DFT results

Task: estimate the DFT-r2SCAN result for Sr2ZnIn8 (P4/mmm, No. 123).
Answer: average Bader charge of Sr 1.25 e, average Bader charge of Zn -0.20 e and average Bader charge of In -0.29 e

Task: estimate the DFT-r2SCAN result for Fe4Rh2Pd2Pt (C2/m, No. 12).
Answer: free-carrier plasma frequency 4.74 eV, √⟨v_F²⟩ 4.42 ×10⁵ m/s, ρ0λ product 12.9 ×10⁻¹⁶ Ω m², minimum unscreened plasma frequency 4.16 eV, plasma frequency along the direction where it is highest 5.32 eV and product of resistivity and electron mean free path along the most favourable axis 9.33 ×10⁻¹⁶ Ω m²

Q: What does DFT-r2SCAN give for CaAg4 (I4/m, No. 87) (remark: metallic, and in good metals electrons carry most of the heat)?
A: The bulk/shear modulus ratio is 3.63, the longitudinal sound velocity vL is 3.31 km/s, the shear sound velocity is 1.49 km/s, the average acoustic velocity is 1.68 km/s, the Debye characteristic temperature is 185 K and the κ_min is 0.48 W/m-K.

Q: What does DFT-r2SCAN give for La2RuSn4 (Amm2, No. 38)?
A: The imaginary part of the dielectric constant due to interband transitions at 0.5 eV is 56, the imaginary part of the dielectric constant due to interband transitions at 0.75 eV is 30, the imaginary part of the dielectric constant due to interband transitions at 1 eV is 25, the imaginary part of the dielectric constant due to interband transitions at 1.25 eV is 20, the imaginary part of the dielectric constant due to interband transitions at 1.5 eV is 21 and the imaginary part of the dielectric constant due to interband transitions at 2 eV is 19.